First-principles data

M11 run on Sb3TeS2 (space group P-3m1, no. 164) finished: theoretical band gap = 3.22 eV
DFT-r2SCAN run on CdPbSe2 (space group P63mc, no. 186), -4.5% [11-20] uniaxial strain, lateral dimensions fixed finished: theoretical band gap = 1.21 eV
M06-SX run on TiHfGe (space group P4/nmm, no. 129), under biaxial strain of +3% in the (110) plane finished: theoretical band gap = 0.00 eV
optB88-vdW run on Sr3TiAl2O9 (space group P-3m1) finished: theoretical band gap = 0.00 eV
DFT-PBEsol run on Ga2AgSc2 (space group P4/mbm, no. 127) finished: theoretical band gap = 0.00 eV
r²SCAN-L run on RuIr3O8 (space group Immm, no. 71) finished: theoretical band gap = 0.00 eV
DFT-HSE06 run on MgSrSSe (space group R3m, no. 160) finished: theoretical band gap = 3.40 eV
evGW0@r²SCAN run on Ga4TaNb3O16 (space group C2), -3.6% uniaxial strain along [001] finished: theoretical band gap = 5.18 eV
GW (G₀W₀@r²SCAN) run on ordered HgTe0.5S0.5 (space group P1, no. 1) finished: theoretical band gap = 1.30 eV
DFT-HSE06 run on ordered PbS0.75Te0.25 (space group Cmmm, no. 65) finished: theoretical band gap = 0.63 eV
DFT-HSE06 run on HgLi2SiS2Se2 (space group C2, no. 5) finished: theoretical band gap = 3.14 eV
DFT-HSE06 run on WBa3O6 (space group Fm-3m, no. 225) finished: theoretical band gap = 4.10 eV
optPBE-vdW run on Pt2Al (space group Pnma), +2.4% biaxial strain in the (010) plane finished: theoretical band gap = 0.00 eV
HSE12s run on Ge2SeTe, sheet, +1.5% uniaxial strain along a shortest lattice vector finished: theoretical band gap = 0.87 eV
DD-RSH-CAM run on BiF3 (space group Cmcm, no. 63) finished: theoretical band gap = 8.10 eV
LDA+SOC run on ReSTe (space group F-43m, no. 216) finished: theoretical band gap = 0.00 eV